Computed values

ordered Ga0.2Al0.8P (space group I-4, no. 82), biaxially strained by -0.8% in the (001) plane | DD-RSH-CAM | calculated energy gap: 2.29 eV
HgNi (space group Pm-3m, no. 221), -2.25% (001) biaxial strain, out-of-plane dimension fixed | HSE06 hybrid DFT | calculated energy gap: 0.00 eV
LaYRhGe (space group Amm2, no. 38) | HSE06 hybrid DFT | calculated energy gap: 0.00 eV
Ti2SiPTe2 (space group P-4m2, no. 115), fixed Hf2SiPTe2 cell | PBEsol+DMFT | calculated energy gap: 0.00 eV
ordered AgIn0.5Ga0.5SeTe (space group C2, no. 5) | HSE06 hybrid DFT | calculated energy gap: 1.14 eV
B4PAsSb2 (space group Pmm2, no. 25), P = 2 GPa | rSCAN | calculated energy gap: 0.34 eV
Y2Rh (space group R-3m, no. 166), fixed La2Rh cell | HSE06 hybrid DFT (remark: doubtful: it relaxed to a cell whose proportions differ from the given one's by over 8%) | calculated energy gap: 0.00 eV
VRuCoSi3 (space group R3m, no. 160), biaxially strained by +1% in the (0001) plane | HSE06 hybrid DFT | calculated energy gap: 0.00 eV
CoNiCu4 (space group P4/mmm, no. 123) | optPBE-vdW | calculated energy gap: 0.00 eV
SrCaRhGa (space group R3m, no. 160) | HSE06 hybrid DFT | calculated energy gap: 0.00 eV
Ta3Nb2W (space group Cmmm, no. 65) | HSE06 hybrid DFT | calculated energy gap: 0.00 eV
In4N3Sb (space group P3m1, no. 156), fixed In4N3As cell | BEEF-vdW | calculated energy gap: 0.00 eV